Computed values

Compound & Space group & System & Functional & out-of-plane strain normal to (0001) [%] \\
\hline
ZrTaNb$_4$N$_6$ & P3m1, #156 & (0001) biaxial strain, ε = -1.5% & DFT (PBEsol) & 0.781 \\
ordered Ge$_{0.5}$Si$_2$Sn$_{0.5}$C$_2$ & R3m, #160 & (0001) biaxial strain, ε = +0.8% & DFT (PBE) & -0.287 \\
ordered Mg$_{0.5}$Zn$_{0.5}$O & P3m1, #156 & (0001) biaxial strain, ε = -0.8% & DFT (PBE) & 0.792 \\
alpha-titanium & - & (0001) biaxial strain, ε = +2.4% & DFT (PBEsol) & -1.903 \\
Na$_2$PdC$_2$ & P$\bar{3}$m1, #164 & (0001) biaxial strain, ε = +2.4% & DFT (PBEsol) & -0.196 \\
CuPt-ordered In$_{0.5}$Ga$_{0.5}$Sb & - & (0001) biaxial strain, ε = +1% & DFT (PBEsol) & -0.621 \\
WS2 & P63/mmc & +0.8% biaxial strain in the (0001) plane & PBE+D3(BJ) & -0.258 \\
ordered WS$_{0.75}$Se$_{1.25}$ & P3m1, #156 & (0001) biaxial strain, ε = +2% & PBE+D3(BJ) & -0.700 \\
ScGe$_2$SbTe$_5$ & P3m1, #156 & (0001) biaxial strain, ε = +0.75% & rev-vdW-DF2 & -0.597 \\
ordered In$_{0.2}$Ga$_{0.2}$Al$_{0.6}$As & R3m, #160 & (0001) biaxial strain, ε = +1.5% & DFT (PBE) & -0.715 \\
trigonal tellurium & - & (0001) biaxial strain, ε = -2% & DFT (PBE) & 1.288 \\
ordered In$_{0.75}$Ga$_{0.25}$Se$_{0.75}$S$_{0.25}$ & P3m1, #156 & (0001) biaxial strain, ε = +3% & PBE+D3(BJ) & -2.157 \\
ordered Ge$_{0.25}$Si$_{0.75}$ & R3m, #160 & (0001) biaxial strain, ε = +1.5% & DFT (PBE) & -0.566 \\
TaVN$_2$ & P$\bar{6}$, #174 & (0001) biaxial strain, ε = -1% & DFT (PBE) & 0.468 \\
GeSb2Te4 & R-3m & +0.5% biaxial strain in the (0001) plane & DFT (PBEsol) & -0.528 \\
ordered MoS$_{0.5}$Te$_{1.5}$ & P3m1, #156 & (0001) biaxial strain, ε = -2% & rev-vdW-DF2 & 0.992 \\